Computed values

Ag2GaAlO4 in Pnnm by GGA-PBEsol -> ΔE_f -1.65 eV/atom
SrSn4Se2S3 in Immm, on the lattice of SrPb4Se2S3 by HISS -> computed minimum direct energy gap 0.874 eV
ordered Mg0.5Zn0.5O in I41/amd, under 5 GPa pressure by rigid-ion Morse (force field) -> volume per atom 9.0 Å³ per atom
ordered Zr0.5Ti0.5RuN2 in Pmmm by HSE -> density of states within about 0.2 eV of the Fermi energy 0.235 states/eV per atom, degree of spin polarisation around E_F -47.38 %, maximum atom-resolved spin moment 0.262 μ_B
scandium gallium zinc oxide ScGaZnO4 in R3m by HSE -> computed E_gap 4.21 eV
intermetallic TaNi5 in F-43m by HSEsol -> volume per atom 11.2 Å³ per atom
ZrSi2C3 in Imm2 by BEEF-vdW -> volume per atom 12.3 Å³ per atom
sodium yttrium osmium hydride NaYOsH6 in F-43m by HSE -> computed minimum direct energy gap 4.140 eV
hcp silver, +0.75% shear deformation between [11-20] and [0001] by DFT-LDA -> lowest zone-center optical phonon frequency (negative if imaginary) 70.89 cm^-1
Re4S4TeSe3 in R3m by vdW-DF3-opt1 -> ΔE_f -0.54 eV/atom
In4NPAs2 in P3m1, biaxial ε_∥ = +1.5%, (10-10) plane by r²SCAN -> density of states within about 0.2 eV of the Fermi energy 0.088 states/eV per atom, energy relative to the unstrained structure 3.928 meV atom⁻¹, mean in-plane stress σ_∥ (positive = tensile) 1.730 GPa
ordered Mg0.6Cd0.4O in R-3m by MS0 -> ΔE_f -2.12 eV/atom
Al4BSb5 in R3m by SevenNet-0 (machine-learned potential) (remark: without LO-TO splitting) -> highest optical phonon frequency at Γ 469 cm^-1
intermetallic Zr3NiCu2Al3 in P-62m by HSE12s+SOC -> density of states within about 0.2 eV of the Fermi energy 0.305 states/eV per atom
Ge2Sn5Si in Cmm2, -1.5% biaxial strain in the (001) plane by r²SCAN -> volume per atom 31.2 Å³ per atom
ordered NaIn0.5Al0.5Se0.5S1.5 in P1 by PET-OMat-S (machine-learned potential) -> Voigt–Reuss–Hill shear modulus 11.65 GPa, modulus of elasticity (Hill average) 31.11 GPa, Poisson's ratio (Hill) 0.336, isotropic aggregate V_P 4.047 km s⁻¹, transverse wave speed c_T in a polycrystalline solid 2.014 km s⁻¹, Debye temperature from elastic constants 226.4 K
Mg3S2Se in Immm by PET-OMAD-S (machine-learned potential) (remark: without LO-TO splitting) -> highest optical phonon frequency at Γ 277 cm^-1
Sr2CdSe2F2 in P-4m2 by GGA-PBEsol -> lowest zone-center optical phonon frequency (negative if imaginary) 60.87 cm^-1, average ε_∞ 4.983, directionally averaged long-wavelength refractive index 2.232
intermetallic LaPdCu2 in R3m by BLYP -> volume per atom 20.9 Å³ per atom
strontium copper oxide Sr2CuO4 in I4/mmm, under 4 GPa pressure by GGA-PBEsol -> computed E_gap 0.00 eV
magnesium platinum arsenide Mg2Pt3As in R-3m, same cell size and shape as Mg2Ni3As by GGA-PBEsol -> lowest zone-center optical phonon frequency (negative if imaginary) -91.51 cm^-1
cadmium gallium selenide (CdGa2Se4) in P-42m by GGA-PBEsol -> ΔE_f -0.57 eV/atom
AlBNSb in Pmm2 by r2SCAN+SOC -> density of states within about 0.2 eV of the Fermi energy 0.233 states/eV per atom, avg. Fermi velocity v_F 7.436 10⁵ m/s
AgMgVSO3 in P1 by DFT-LDA (remark: doubtful: it includes the strain energy of another functional's geometry) -> ΔE_f -1.89 eV/atom
MgLa2GeO6 in R-3, uniaxial strain ε = +3% along [11-20] by r2SCAN+D3(BJ) -> energy relative to the unstrained structure 7.870 meV atom⁻¹, stress along the uniaxial loading direction (positive for tension) 7.524 GPa
ordered LiMg0.5Zn0.5Bi in P-4m2 by GGA-PBEsol -> Voigt–Reuss–Hill shear modulus 20.63 GPa, modulus of elasticity (Hill average) 52.02 GPa, second-order elastic constant C11 66.08 GPa, second-order elastic constant C12 17.35 GPa, second-order elastic constant C13 25.18 GPa, second-order elastic constant C33 58.80 GPa
strontium hexafluorogermanate (SrGeF6) in R-3m by GGA-PBEsol -> computed minimum direct energy gap 5.469 eV
intermetallic La2InCu in Fm-3m by BEEF-vdW -> bulk modulus K 47 GPa
Ni2PdInSn2 in Imma by r²SCAN -> ΔE_f -0.30 eV/atom
SbOF in Pna21 by r2SCAN+D3(BJ) -> D_calc 5.148 g cm⁻³, average nearest-neighbor distance 1.972 angstrom, lattice constant b 7.811 angstrom, unit cell dimension c 4.461 angstrom, avg. NN distance at the Sb site (3 neighbors) 1.973 angstrom
sodium silver telluride NaAgTe in Cmme by r²SCAN (remark: doubtful: it relaxed to a cell whose proportions differ from the given one's by over 8%) -> bulk modulus K 16 GPa
VNb in P4/nmm by optPBE-vdW -> volume per atom 15.9 Å³ per atom